According to a collision-limit estimate on PBE0-D3(BJ), the gas-phase reaction AlMe2(OMe) → AlMe2 + OMe (remark: not checked against measurements) has a log10 of an upper bound on the high-pressure rate constant in s⁻¹ (200 °C) of -32.3, a log10 of an upper bound on the high-pressure rate constant in s⁻¹ (300 °C) of -23.5 and a log10 of an upper bound on the high-pressure rate constant in s⁻¹ (400 °C) of -17.3. At the a collision-limit estimate on PBE0-D3(BJ) level, the gas-phase reaction BMe2(OtBu) → BMe2 + OtBu (remark: not checked against measurements) shows a log10 of an upper bound on the high-pressure rate constant in s⁻¹ (200 °C) of -39.4, a log10 of an upper bound on the high-pressure rate constant in s⁻¹ (300 °C) of -29.0 and a log10 of an upper bound on the high-pressure rate constant in s⁻¹ (400 °C) of -21.8.